{"formula": "cubic ThTe (100)/tetragonal Sr2TiO4 (001)", "xc": "r²SCAN+rVV10", "minimum distance across the interface d_min [angstrom]": 2.20, "interface dipole barrier [eV]": 2.85}
{"formula": "F-43m ScNiBi(110) on Fd-3m C(110)", "xc": "r²SCAN+rVV10", "minimum distance across the interface d_min [angstrom]": 2.08}